Calculated properties

KAl₃SnP₄ (space group P3m1, #156), (112̄0) facet | r2SCAN+rVV10 | ionization energy: 3.81 eV
La₁₂Sc₇Ga₁₂SbO₄₈ (space group R3̄, #148), element: O | HSE06, with a core hole and no reference | mean EB(O 1s) from core-hole HSE06: 528.63 eV
Ba₂Ca₂Zn₃As₃F₅ (space group P4/nmm, #129), (103) facet | DFT-r2SCAN | E_surf: 0.63 J/m²
CsZnScS₃ (space group R3m, #160) | r2SCAN+rVV10 | volume per atom: 23.5 Å³ per atom